Calculated properties

gas-phase reaction Cu(hfac)2(OH2) → Cu(hfac)2 + H2O, hfac: hexafluoroacetylacetonato; a collision-limit estimate on ωB97M-V//PBE0-D3(BJ) (remark: not checked against measurements); log10 of an upper bound on the high-pressure rate constant in s⁻¹ (200 °C) 11.8; log10 of an upper bound on the high-pressure rate constant in s⁻¹ (300 °C) 12.5; log10 of an upper bound on the high-pressure rate constant in s⁻¹ (400 °C) 13.0
gas-phase reaction WCl5Br → WCl5 + Br; a collision-limit estimate on CCSD(T)//PBE0-D3(BJ) (remark: not checked against measurements; spin-orbit coupling is treated only roughly); log10 of an upper bound on the high-pressure rate constant in s⁻¹ (200 °C) 2.2; log10 of an upper bound on the high-pressure rate constant in s⁻¹ (300 °C) 4.7; log10 of an upper bound on the high-pressure rate constant in s⁻¹ (400 °C) 6.5